α-TiPt by LAK => m_spin(Ti) 0.36 Bohr magnetons